Calculated properties

Q: What does r²SCAN+rVV10 give for the removal of one surface atom as SiF4(g) on Si₀.₅Ge₀.₅(100)-(2×1), one Cl on each dimer atom, with 6.5 Cl nm⁻² subsequently substituted by F (1.23 nm² cell) (remark: not checked against measurements; a rebuilt layer, which a real surface needn't reach; an upper bound; one random arrangement of the alloy)?
A: The energy cost of removal at the easiest site found, with any ligands abstracted from the surface is 2.16 eV.

Task: estimate the HSE06 hybrid DFT result for wurtzite GaN containing 16.7 at.% indium relative to total cations (stress-free, one quasi-random Ga40In8N48 cell) (remark: this method missed its lab check).
Answer: theoretical band gap (counting any defect levels) 2.61 eV

Task: estimate the rev-vdW-DF2 result for the reaction Nb(N(CH3)2)5* → Nb(CH3NCH2)(N(CH3)2)4* + H* on Si-terminated NbSi2(10-12).
Answer: length of the breaking C-H bond in the transition state 1.52 Å, absolute value of the transition-state imaginary frequency, frozen slab 395 cm⁻¹, Bader charge on the adsorbate in the transition state (net) 0.11 e and ZPE correction to the forward barrier -0.13 eV

Task: estimate the RPBE//rev-vdW-DF2 result for atomic H adsorbed on Ir(111) precovered with 7.8 CH per nm² (1.03 nm² cell) (remark: the same calculation in rev-vdW-DF2 missed its lab check on clean surfaces).
Answer: formation energy relative to H₂(g) -0.18 eV and shift in adsorption energy vs. the clean surface (positive if weaker) 0.20 eV

Q: What does r²SCAN+rVV10 give for EtI adsorbed on bare Co(0001) (coverage 1.19 per nm², intact) (remark: at best metastable, as a reacted form is lower in r2SCAN+rVV10)?
A: The adsorbate charge state from Bader charge analysis (net charge, electron gain negative) is 0.05 e, the work function change upon adsorption is -1.33 eV and the absolute net spin population of the adsorbate from Hirshfeld analysis is 0.05 μ_B.

Task: estimate the r²SCAN+rVV10//rev-vdW-DF2 result for *CH₃CN → *CH₂CN + *H on the Ni/Si-terminated NiSi(111) facet (remark: not checked against measurements).
Answer: reaction energy for separately adsorbed reactants and products -0.25 eV

Q: What does r²SCAN ΔSCF on r²SCAN+rVV10 geometries give for a surface Rh atom (bonded to H and 9 Rh; level with the adsorbate-free surface's top heavy atom; one of 3 alike) beside adsorbed atomic H on clean Rh(111) (coverage 1.01 per nm²)?
A: The Rh 3d5/2 core-electron binding energy (CEBE) from EF on a scale anchored to one measured line is 306.81 eV, the ΔBE(Rh 3d5/2) vs. the substrate peak is -0.41 eV, the Rh 3d5/2 core-level shift excluding final-state screening, relative to the same line of the substrate is -0.46 eV and the Rh 3d5/2 core-level shift from the substrate line (final-state part only) is 0.05 eV.

Q: What does ωB97X-D3(BJ) give for the gas-phase protolysis HfI4 + CH3OH → Hf(CH3O)I3 + HI?
A: The r_Hf–O (new bond in product 1) is 1.87 Å, the Hf–O Mayer bond order in the first product (new bond) is 1.21, the partial atomic charge (Hirshfeld) on Hf in product 1 is 0.52 e, the length of the newly formed H–I bond in the second product is 1.61 Å and the Mayer bond order between the newly bonded H and I atoms in the second product is 0.99.

Task: estimate the B3LYP-D4/C-PCM result for the third transition state in the aqueous cleavage of the Si-O bond of Si(OH)-O at a corner of the cage Si4O6, whose other corners bear H (a cluster model of SiO2) by water (3 further explicit waters, in pure water, associative path; at this point: Si-O breaks and H transfer).
Answer: Si–O_LG distance (LG: leaving group) 2.118 Å and magnitude of the unstable-mode frequency 184 cm⁻¹

Task: estimate the r²SCAN+rVV10 result for wurtzite Al₀.₆₇Sc₀.₃₃N containing 8.33 at.% yttrium relative to total cations ((0001) film at +1% biaxial strain, one quasi-random Al28Sc16Y4N48 cell, uniform polarization reversal through the layered hexagonal structure) (remark: not checked against measurements).
Answer: energy barrier for polarization reversal 166.5 meV per formula unit and energy of the polarization-reversed state with respect to the starting state, for a fixed dopant arrangement 3.6 meV per formula unit

Q: What does r²SCAN+rVV10 give for a free-standing (010) film of 6 cation layers cut from polar orthorhombic (Pca21) ZrO2 (polar axis c, with 1 × (O replaced by 2 F) on each face per 27 Å² cell) (remark: not checked against measurements; the k-mesh can miss a band edge)?
A: The average bulk-based EA of the two surfaces is 4.47 eV.

Q: What does HISS give for O vacancy close to the Si(001)/HfO₂ interface (5.3 Å into the amorphous HfO2 from interface 1, the upper (001) face of Si against HfO2, at a site bonded to 3 Hf, Fermi level at the VBM of Si, against O2 molecules) (remark: one site in one model; not checked against measurements)?
A: The defect formation energy in charge state +1 is 4.80 eV and the defect formation energy in charge state 0 is 6.72 eV.